rhombohedral LaGaO3, under biaxial strain of +1.5% in the (0001) plane
functional: DFT (PBEsol)
strain normal to the (0001) plane: -0.991 %

AlB3N4 (Imm2), at 1.5 GPa
functional: HSE06@PBE
calculated smallest direct gap: 4.164 eV

Fe2Co3Ag3 (P4mm), +2.4% strain along the [100] axis, no transverse cell relaxation
functional: DFT (PBE)
density of states within about 0.2 eV of the Fermi level: 0.809 states/eV per atom
largest spin moment on one atom: 2.961 μB
energy relative to the unstrained cell: 3.810 meV/atom
uniaxial stress, positive in tension: 3.751 GPa

Hf2ZrSiO8 (P-4m2), at 1.5 GPa
functional: PET-OMat-S (machine-learned potential)
volume: 10.8 Å³ per atom